Calculated properties

compound; symmetry; functional; remark; mixing enthalpy with respect to I4/mmm CsFe2P2 and I4/mmm CsFe2Sb2 [meV atom⁻¹]
Fe4Cs2Sb3P; Amm2; PET-OMat-S (machine-learned potential); doubtful: the cell and its end members may not have kept one structure; 38.38
Fe4Cs2SbP3; Amm2; AM05; doubtful: it includes the strain energy of another functional's geometry; 28.73